DFT results

Cu2NbVO6 (R3, no. 146) by r²SCAN0 → calculated VBM–CBM gap 2.4 eV